Calculated properties

* hexagonal Au2ScMgSi2 in P-6m2, (11-20) surface plane, 4.2 Å film: optB88-vdW density of states within about 0.2 eV of the Fermi level 0.656 states/eV per atom
* tetragonal Al3RhRu3Ti in P4mm: DFT-r2SCAN (remark: doubtful) density of states within about 0.2 eV of the Fermi level 0.557 states/eV per atom
* tetragonal In4Sc4Y5 in I4/m, (101) surface plane, 4.4 Å film: vdW-DF3-opt1 density of states within about 0.2 eV of the Fermi level 1.103 states/eV per atom
* rhombohedral GaZn2CuY4 in R-3m: DFT-PBEsol density of states within about 0.2 eV of the Fermi level 0.963 states/eV per atom, shear modulus (Hill average) 34.93 GPa, Young's modulus (Hill average) 89.96 GPa, elastic constant C11 123.5 GPa, elastic constant C12 47.89 GPa, elastic constant C13 41.18 GPa